DFT results

| Compound | Symmetry | System | Theory | Remark | Result | observed |
|---|---|---|---|---|---|---|
| MgO | Fm-3m | - | HSE03 | - | calculated smallest direct gap 6.147 eV | band gap = 7.8 eV (rock-salt, approximate) |
| Al$_{2}$NP | R3m | Ge$_{P}$, 25% Ge | HSE06 | doubtful | total spin magnetic moment of the cell 0.481 μ_B; largest single-site spin moment (m$_{max}$) 0.140 μ_B | - |